Simulation summary

[r²SCAN+rVV10] a-SiCN:H (39 at.% H, Si36N22C28H54), reaction Si-CH3 + H2 → Si-H + CH4 of one molecule with one Si-CH3 bond, for one 1.86 Å Si–C bond selected for low transition-state energy, attacked Si coordinated by 3 N and 1 C, leaving C by 3 H and 1 Si, at 109°, 112° and 113° to the breaking bond (remark: the glass is a bond-switching model): ZPE correction to the energy of the reactant complex (relative to the isolated molecule and pristine glass) = 0.02 eV, change in zero-point energy on reaction, from the free gas and the empty glass to the reacted glass and the free by-product = 0.18 eV
[r²SCAN+rVV10] amorphous organosilicate dielectric (SiCOH) averaging 0.67 methyl groups per silicon atom (simulated as Si27C18O45H54), reaction Si-CH3 + HCl → Si-Cl + CH4 of one molecule with one Si-CH3 bond, scission of a representative 1.85 Å bond, with 3 O and 1 C around the attacked silicon and 3 H and 1 Si around the leaving carbon, whose other bonds lie 108°, 112° and 113° from it (remark: the glass is a bond-switching model): ZPE correction to the energy of the reactant complex (relative to the isolated molecule and pristine glass) = 0.06 eV, transition-state ΔZPE with respect to the free molecule and the bare glass = 0.09 eV, change in zero-point energy on reaction, from the free gas and the empty glass to the reacted glass and the free by-product = 0.08 eV